DFT results

Compound	Space group	Functional	Result
orthorhombic SrIrO4 (strontium iridium oxide)	Cmc2_1	r2SCAN+SOC	μ_orb of Ir (spins ∥ b) -0.052 μB; Ir orbital moment for magnetization along the a axis -0.013 μB
hexagonal HfFe3B2 (hafnium iron boride)	P6/mmm	r2SCAN+SOC	Hf orbital magnetic moment (spin quantization axis along c) -0.017 μB; Hf orbital moment for magnetization along the a axis -0.038 μB; B orbital moment for magnetization along the a axis -0.004 μB
orthorhombic Cr-Pt-Cu compound CrPt2Cu	Pmmm	r2SCAN+SOC	μ_orb of Cr (spins ∥ b) 0.029 μB
HfMn2Ge2	I4/mmm	r2SCAN+SOC	Mn orbital magnetic moment (spin quantization axis along c) 0.020 μB; Hf orbital moment for magnetization along the a axis -0.028 μB; Mn orbital moment for magnetization along the a axis 0.038 μB
Cd3MnCl8	R-3m	r2SCAN+SOC	m_orb(Mn) for M ∥ [0.49 1 −0.44] 0.004 μB; m_orb(Mn) for M ∥ [1 0.01 0] 0.004 μB
Ti6Mn5Rh	Immm	r2SCAN+SOC	Rh orbital moment for magnetization along the a axis 0.013 μB
orthorhombic YVO3 (yttrium vanadium oxide)	Imma	r2SCAN+SOC	V orbital magnetic moment (spin quantization axis along c) -0.030 μB
cubic Ti-Fe-Cu-Al compound TiFeCuAl	F-43m	r2SCAN+SOC	Fe orbital magnetic moment (spin quantization axis along c) 0.029 μB; Fe orbital moment for magnetization along the a axis 0.032 μB
orthorhombic Mg-Co-In compound MgCoIn2	Cmcm	r2SCAN+SOC	In orbital moment for magnetization along the a axis -0.004 μB; μ_orb of In (spins ∥ b) -0.001 μB
RbMnScS3	Cmcm	r2SCAN+SOC	m_orb(Mn) for M ∥ [0.10 1 0] 0.007 μB; Mn orbital magnetic moment (spin quantization axis along c) 0.005 μB
GdBiO2Br2	P4mm	r2SCAN+SOC	Gd orbital magnetic moment (spin quantization axis along c) 0.016 μB; Gd orbital moment for magnetization along [110] 0.016 μB
hexagonal MnRhSi (manganese rhodium silicide)	P-62m	r2SCAN+SOC	Mn orbital magnetic moment (spin quantization axis along c) 0.020 μB; Rh orbital magnetic moment (spin quantization axis along c) 0.021 μB; Mn orbital moment for magnetization along the a axis 0.019 μB; Rh orbital moment for magnetization along the a axis 0.016 μB